Simulation summary

LAK on r2SCAN geometries run on amorphous Ga2O3, Ga atom (bonded to 6 O at 1.92 to 2.12 Å), no defects, quench #7 (remark: such values missed their lab check; a learned potential made the glass) finished: ⁷¹Ga C_Q = -17.9 MHz
LAK on r2SCAN geometries run on amorphous Ga-Zn oxide (Ga:Zn = 1:1), Ga atom (bonded to 4 O at 1.83 to 1.88 Å) (the 3rd highest in coupling of 3 such), defect-free, quenched sample 6 (remark: such values missed their lab check; a learned potential made the glass) finished: ⁷¹Ga C_Q = -17.3 MHz
HSE06 on r2SCAN geometries run on amorphous Ga-Zn mixed oxide with a molar Ga-to-Zn ratio of 2:1, Ga atom (bonded to 4 O; 3.50 Å from the defect) at interstitial H (charge +1; as a hydroxyl; nearest metals Zn at 2.4 Å, Ga at 2.4 Å, Ga at 2.6 Å, Zn at 2.6 Å and Ga at 2.8 Å) (remark: such values missed their lab check; a learned potential made the glass; includes a lasting rearrangement of the glass) finished: ⁷¹Ga C_Q = 16.7 MHz
r2SCAN with semicore states run on amorphous phase of In-Ga-Zn-O with 3:2:1 cation stoichiometry, Ga atom (bonded to 4 O at 1.82 to 1.89 Å) (the higher in coupling of 2 such), no defects, quench #5 (remark: such values missed their lab check; a learned potential made the glass; the sign means little, as η is near 1) finished: ⁷¹Ga C_Q = -11.8 MHz